the reaction cyclo[CH(SiH2)CHCHCHCH]* → cyclo[CH(SiH)CHCHCHCH]* + H* on Si-terminated IrSi(011) (axes b < a < c) by optB88-vdW//rev-vdW-DF2 (remark: not checked against measurements) -> reaction energy (each species adsorbed separately) 0.01 eV
[SnF(H₂O)₅]³⁺ complex in water, singlet octahedral complex by ωB97M-V/SMD//B3LYP-D4 with no outer waters -> Wiberg bond order from Sn to F 0.59, lowest Wiberg bond order from Sn to water 0.41, highest Wiberg bond order from Sn to water 0.43
gaseous Ti(NMe2) by ωB97M(2)//PBE0-D3(BJ) -> energy of the broken-symmetry doublet relative to the quartet 19.6 kJ/mol
bare ruthenium(0001), (cyclopentadienyl)tris(dimethylamido)hafnium adsorbed on a full inhibitor layer of 2,2,6,6-tetramethyl-3,5-heptanedione (enol) (bound by Hthd → C11H19O2* + ½ H2; 1.9 per nm²), 1.57 nm² supercell by transition-state theory on optB88-vdW//r²SCAN+rVV10 (remark: not checked against measurements; with estimated vibrations) -> log10 of the rate constant of molecular desorption in s⁻¹ (150 °C) 10.0, log10 of the rate constant of molecular desorption in s⁻¹ (250 °C) 11.7, log10 of the rate constant of molecular desorption in s⁻¹ (350 °C) 12.9
the gas-phase reaction Ru(dmpd)2 → Ru(CH3C(CH2)CHC(CH2)CH2) + Hdmpd, Hdmpd: 2,4-dimethyl-1,3-pentadiene, dmpd: 2,4-dimethylpentadienyl by PBE0-D3(BJ) -> magnitude of the transition state's imaginary frequency 1969 cm-1, C-H distance in the transition state (breaking bond) 1.641 Å, Ru-C distance in the transition state (breaking bond) 2.33 Å, C-H distance in the transition state (forming bond) 1.386 Å
the gas-phase dissociation CClBr → CCl + Br by PBE0-D3(BJ)//ωB97X-D3(BJ) (remark: not checked against measurements) -> bond dissociation energy at 0 K 2.68 eV
alpha-PdCl₂(110), reaction Pd(CO)2* + 2 Cl* → Pd vacancy + PdCl2(CO)2(g) at a top Pd atom (originally bonded to 4 Cl), 1.55 nm² surface cell by r²SCAN+rVV10 (remark: not checked against measurements; a state may be metastable) -> desorption energy of the etch product 2.83 eV
gaseous InMeBr⁺, singlet, cation of: bromo(methyl)indium by ωB97X-D3(BJ) -> In-C distance 2.085 Å, In-Br distance 2.338 Å, Br-In-C angle 180 degrees
Br atom transfer from adsorbed SiBrCl₂ to the Si-terminated TaSi₂(101̄2) surface, leaving SiCl₂* by harmonic transition-state theory on optB88-vdW//rev-vdW-DF2 (remark: the same calculation in rev-vdW-DF2 missed its lab check on barriers) -> log10 of the forward rate constant in s⁻¹ (200 °C) 10.9, log10 of the forward rate constant in s⁻¹ (300 °C) 11.2, log10 of the forward rate constant in s⁻¹ (400 °C) 11.5, log10 of the backward rate constant in s⁻¹ (300 °C, per site at unit coverages) 8.7
CuAu-type MgIn by r²SCAN + Boltzmann transport with electron-phonon scattering (remark: this method missed its lab check on Hall coefficients for a constant mean free path; the functionals disagree on the Hall coefficient's sign) -> ordinary weak-field Hall coefficient at 295 K (negative if electron-like) (field along a) -0.149 ×10⁻¹⁰ m³/C, ordinary weak-field Hall coefficient at 295 K (negative if electron-like) (field along c) -0.190 ×10⁻¹⁰ m³/C, ordinary weak-field Hall coefficient at 295 K (negative if electron-like) (averaged over directions) -0.163 ×10⁻¹⁰ m³/C, phonon-limited Hall mobility at 295 K (from the means over directions) 3.1 cm²/(V s)
ZnF₂(110) with one added ZnF₂ unit, reaction ZnCl* + F* + SiCl4(g) → ZnCl2* + SiFCl3(g) at the added Zn atom (originally bonded to 5 F), 1.65 nm² surface cell by r²SCAN+rVV10 (remark: not checked against measurements) -> reaction energy of the ligand's uptake -0.86 eV
H2O adsorbed on AlN(10-10), with one F on each top Al and one H on each top N, coverage 1.08 per nm², intact by r²SCAN+rVV10 -> shortest hydrogen bond (N-H···O, from the surface's H to the acceptor) 2.07 Å, largest change in O-H bond length on adsorption 0.004 Å
tetragonal (P42/nmc) ZrO2 with Al on 12.5% of the cation sites and compensating vacancies on 3.12% of the O sites, stress-free, one quasi-random Zr28Al4O62 cell by LDA (remark: the same calculation in r2SCAN+rVV10 missed its lab check; the tetragonal cell is distorted, and is tetragonal only on average) -> mean static permittivity (at fixed strain) 26.0, lowest principal static permittivity (at fixed strain) 22.1, middle principal static permittivity (at fixed strain) 26.3, highest principal static permittivity (at fixed strain) 29.5
O-covered Mo(110) (0.50 ML, threefold sites, 2×1), surface O atom (bonded to 3 Mo, and to Al of the adsorbate; 0.1 Å above the adsorbate-free surface's top heavy atom) beside intact adsorbed AlMe2(OiPr), at a coverage of 0.89/nm² by RPBE ΔSCF on r²SCAN+rVV10 geometries (remark: its lab check passed, but had no case like this; at best metastable, as a reacted form is lower) -> core-level O 1s binding energy (from the Fermi level, calibrated to one measured line) 530.90 eV
regular network Hf-O bond near the interface of a-InGaZn₄O₇ with an a-HfO₂ overlayer, 1.7 Å into the amorphous HfO2 from interface 2, total charge 0, reaction: among the atoms of Hf-O + HF, a step that breaks In-F, Zn-F, Hf-O, Hf-O and O-H and forms Zn-O, O-H, Hf-F and Hf-F by HISS (remark: one path at one site in one model; not checked against measurements) -> reaction energy (final less initial state) 1.04 eV
reaction SiCH3* → CH3* + Si* on Co/Si-terminated CoSi(100) precovered with 7.7 O per nm², surface cell area 1.17 nm² by rev-vdW-DF2 (remark: this method missed its lab check on clean surfaces' barriers; the layer has a lower arrangement that the search missed; the surface itself rearranges; counts from the reactant's rearranged layer) -> energy of the transition state less that on the clean surface, both relative to the gas 0.23 eV
monoclinic hafnium dioxide in No. 14, interstitial H atom paired with an O self-interstitial, charge -1, C1 symmetry, atom: the defect's O, with 1 H, 3 Hf and 6 O as neighbours by r²SCAN -> on-site force constant (stiffest axis, with all other atoms held) 55.7 eV/Å², on-site force constant (middle axis, with all other atoms held) 20.6 eV/Å², on-site force constant (softest axis, with all other atoms held) 11.4 eV/Å²
hydroxyl-covered (0001) face of alpha-Al₂O₃ bearing 15.3 bridged OH groups per square nanometre, adsorbed atomic S, at a coverage of 0.73/nm² by r²SCAN on r²SCAN+rVV10 geometries -> shift of the vacuum level by the adsorbate (relative to the adsorbate-free surface) 0.68 eV
(101)-oriented α-cristobalite SiO₂ with a single-silanol surface concentration of 4.9 × 10¹⁴ cm⁻², Si atom (in ClH2OSi; bonded to H, O and Cl, and to O of the surface) of the adsorbed product of the step O-SiHCl2* + H2O → O-SiHCl(OH)* + HCl (earlier: SiHCl3 binds at O-H and loses Cl as HCl), at a coverage of 0.61/nm² by r²SCAN on r²SCAN+rVV10 geometries (remark: the product may have lower forms) -> Bader charge of Si (ground state) 3.01 e, Bader charge of Si (with the core hole, counting its charge) 2.80 e, adsorbate's gain of Bader electrons with the core hole (which overstates the charge transfer) 0.23
gaseous MoCl3 by PBE0-D3(BJ) -> dipole moment 0.00 D, HOMO energy -7.32 eV, theoretical HOMO-LUMO gap 3.84 eV, zero-point energy 9.2 kJ/mol, standard entropy at 298 K 345 J/(mol K)
4-atom Rh nucleus on an Ir(111) substrate, best structure from the search, no reaction with the substrate by r²SCAN+rVV10 (remark: this method missed its lab check; a larger cell may hold a lower, longer shape) -> binding energy per atom against isolated adatoms (positive if bound) 0.53 eV, energy to detach one atom as an isolated adatom 0.66 eV, energy per atom relative to the bulk metal 0.77 eV, binding energy per atom against free atoms (positive if bound) 5.02 eV, energy to split into adsorbed clusters of 2 and 2 atoms 1.05 eV
Si adatom on the FeB-type TiSi(001) surface with mixed Si/Ti termination, bulk-terminated, minimum-surface-energy termination by r²SCAN + transition-state theory with r²SCAN vibrations (remark: this method missed its lab check on pure metals' adatoms; this ideal face wouldn't be stable in equilibrium) -> log10 of the defect's own diffusion coefficient in cm²/s at 300 °C (along [010]) -11.5
α-silicon nitride, interstitial Au atom by r²SCAN with HSE06 band edges (remark: a lower state may be missing; a further charge may be stable) -> highest stable charge 1 e
amorphous 2:1:1 indium-gallium-zinc oxide, O atom (bonded to 3 In and 1 Zn at 1.96 to 2.25 Å), non-defective cell, melt-quench realization 1 by r²SCAN (remark: such values missed their lab check; a learned potential made the glass) -> quadrupole coupling C_Q of ¹⁷O 2.44 MHz, field-gradient asymmetry η 0.58
a-Si₄O₅N₂, one HF molecule by transition-state theory on r²SCAN on r²SCAN+rVV10 geometries (remark: not checked against measurements; a learned potential made the glass; for the intact gas, which may also react with the glass; uncertain by an order of magnitude or more; a real film may be far more permeable; in some cells the gas reacts beyond the saddle, or one of the path's saddles is unconfirmed, so the barrier may be too low, or the top is approximate, as no saddle converged) -> log10 of the permeability in mol/(m s Pa) (dilute gas, 200 °C, median over 5 cells) -22.2, log10 of the permeability in mol/(m s Pa) (dilute gas, 400 °C, median over 5 cells) -20.0, log10 of the permeability in mol/(m s Pa) (dilute gas, 900 °C, median over 5 cells) -17.7
bcc Mo(100) roughened by 0.5 monolayer of its own atoms on random lattice sites and then under a thin melt-quenched MoO3 layer, 43 atoms/nm² layer, averaged over 2 samples, 159 Å² surface cell by r²SCAN (remark: not checked against measurements; a learned potential made the layer; the bare face reconstructs in this cell; a lower electronic state was found but not used) -> fraction of reflected electrons that keep their in-plane wavevector 0.43, fraction of electrons reflected into another band 0.38
Pt(111) with a terrace F coverage of 0.9 nm⁻², etch step *PtF4 + *F → PtF5(g) (the Pt is an adatom, and takes F from the terrace), 1.07 nm² surface cell by r²SCAN+rVV10 (remark: not checked against measurements; its electronic state is in doubt; the initial surface has a lower form; the open-shell product is less sure) -> reaction energy (to the separated products) 4.35 eV
HfAu in P4/nmm, r2SCAN structure by r²SCAN + Boltzmann transport with a constant mean free path (remark: this method missed its lab check) -> apparent carrier density from the size of the mean Hall coefficient at 295 K 9.53 ×10²² cm⁻³, Hall mobility at 295 K per nm of mean free path 0.447 cm²/(V s)
short-circuited Pt/BaTiO₃/Pt heterostructure (tetragonal P4mm film, all layers (001)-oriented), BaO-terminated film of 17 cation planes under -2% biaxial strain, fcc Pt electrodes coherently strained to the film, sharp interfaces, monodomain by RPBE on r²SCAN+rVV10 geometries (remark: the same calculation in HSE06 missed its lab check) -> electron barrier (interface that the polarization points away from) 0.33 eV, electron barrier (interface that the polarization points toward) 0.74 eV, hole barrier (interface that the polarization points away from) 1.63 eV, hole barrier (interface that the polarization points toward) 1.22 eV
bare Co(0001), C atom (bonded to 3 H and C; one of 2 alike) of intact adsorbed iPrOH, coverage 1.19 per nm² by RPBE ΔSCF on r²SCAN+rVV10 geometries (remark: not checked against measurements; the hole is probably overscreened in this small cell) -> core-level C 1s binding-energy shift (relative to C bonded to 3 H and C in gaseous iPrOH, after adding the adsorbate-free surface's work function) -0.87 eV
electron-attachment-induced CO loss from gas-phase Rh(CO)₄ giving Rh(CO)₃⁻ by ωB97M-V//ωB97X-D3(BJ) (remark: not checked against measurements) -> thermochemical threshold energy at 0 K -1.33 eV
initially bare Al(111), after adsorbing 4.8 Cl per nm², 0.83 nm² cell by r²SCAN+rVV10 (remark: a rebuilt layer, which a real surface needn't reach; this method missed its lab check on level shifts) -> work function 5.19 eV, change in work function from the unmodified surface 1.00 eV